Calculated properties

Compound	Symmetry	Method	Density [g/cm³]	Energy above competing phases [meV/atom]	Cohesive energy [eV/atom]	States at Fermi level [per eV per atom]	experimental value
lanthanum rhodium germanide La₃Rh₄Ge₄	Immm	r²SCAN	8.24	-17	5.45	0.48	density = 8.32 g/cm³ (U3Ni4Si4 type)
Sr-Hg compound Sr₅Hg₂	C2/c	r²SCAN	4.67	-6	1.78	0.82	-